Calculated properties

[dielectric-dependent r²SCAN hybrid on r²SCAN geometries] silicon carbide [P6_3mc], O_i at the 90° C-core Shockley partial in the basal plane, 4H polytype, Burgers vector 1/3⟨1-100⟩, line along ⟨11-20⟩, glide plane (0001), core structure: glide set, with the single-period reconstruction, one defect per 12.3 Å of line (remark: the same calculation in r2SCAN missed its lab check in Si; the core shifts or is rebuilt, so it depends on the defects' spacing): Eb to the dislocation (Eb > 0 attractive), EF at midgap, q_core = +1, q_bulk = 0 = 5.09 eV
[DFT-r2SCAN] silicon [Fd-3m], substitutional Au on the Si site at a perfect 60° dislocation, Burgers vector 1/2⟨110⟩, line along ⟨110⟩, glide plane (111), core structure: glide set, with a 5/7 ring and its core atoms paired along the line, one defect per 15.4 Å of line (remark: this method missed its lab check): Eb to the dislocation (Eb > 0 attractive), EF − E_VBM = 0.21 eV = 1.71 eV, Eb to the dislocation (Eb > 0 attractive), EF − E_VBM = 0.34 eV = 1.59 eV